Computed values

With HSE06+D3, we obtain for C4H2N4S4 (space group C2/c) (at 4.5 GPa) a longest H–X distance (X = first-shell neighbor) of 1.081 Å and a volumetric change of -20.08 %.
Calculations on IrTeF (space group P3m1, trigonal) with r2SCAN+D3(BJ) yield an average electron effective mass of 0.98 m0.
With HSE06+D3, we obtain for C2Cl4N3P (space group Cmcm) a computed min. direct gap of 4.969 eV and a harmonic average of the effective mass of holes over crystal directions of 1.836 m0.
With PBEsol, we obtain for LiSb$_{3}$O$_{4}$Br$_{2}$ (space group Amm2, orthorhombic) a computed min. direct gap of 2.459 eV.
Calculations on BaAl$_{2}$V$_{2}$O$_{8}$ (barium aluminum vanadium oxide) (space group P$\bar{3}$, trigonal) with PBEsol yield an atomic volume of 15.9 A^3/atom.
Calculations on MgV3Fe8 (space group R3m) with BEEF-vdW (remark: doubtful) yield a magnetic moment of 0.80 Bohr magnetons per atom.
With r²SCAN, we obtain for AlB2-type VB2 (space group P6/mmm) a lattice parameter along the a axis of 2.987 Å, a c-axis length of 3.018 Å, a density ρ of 5.167 g/cm^3, a mean distance to the closest neighbouring atom of 1.914 Å, a d$_{min}$(B–first shell) of 1.725 Å and a longest B–X distance (X = first-shell neighbor) of 1.725 Å. Experimentally, it has a = 2.998, c = 3.056 Å (C32, V-rich) and a density of 5.1 g/cm³ (hexagonal, X-ray).
Calculations on the Cr-Fe-Ni compound CrFe$_{4}$Ni$_{3}$ (space group C2, monoclinic) with r²SCAN (remark: doubtful) yield a magnetic moment of 1.19 Bohr magnetons per atom.
With r²SCAN, we obtain for Ru$_{3}$NiGe$_{4}$ (ruthenium nickel germanide) (space group Pm, monoclinic) a N(E) within ~0.2 eV of E$_{F}$ of 0.465 states/eV per atom.
With PBEsol, we obtain for Lu$_{3}$ZrAs$_{4}$ (lutetium zirconium arsenide) (space group Cmmm, orthorhombic) an atomic volume of 21.3 A^3/atom.
With r²SCAN, we obtain for the Zr-Cu-Al compound ZrCuAl (space group P$\bar{6}$2m, hexagonal) an elastic stiffness coefficient c$_{33}$ of 192.4 GPa, an elastic stiffness coefficient c$_{44}$ of 109.5 GPa, a polycrystalline Poisson's ratio ν (Hill average) of 0.255, a polycrystalline longitudinal sound velocity of 6.222 km s⁻¹, a S-wave velocity of the polycrystalline material of 3.568 km s⁻¹ and a Debye temperature Θ$_{D}$ from the average sound velocity of 463.5 K.
With LDA, we obtain for MnFe2MgN (space group P4/mmm) (+2% biaxial strain in the (001) plane, other dimensions held) a N(E) within ~0.2 eV of E$_{F}$ of 0.921 states/eV per atom, a near-E$_{F}$ spin polarization of -12.73 %, a maximum site-projected spin moment of 1.261 μ_B, an E$_{MCA}$ (positive: easy axis, negative: easy plane) of -0.037 meV/atom, a uniaxial magnetocrystalline anisotropy constant K$_{u}$ (positive for easy axis) of -0.563 MJ/m³ and a local orbital moment on the most magnetic species of 0.025 μ_B.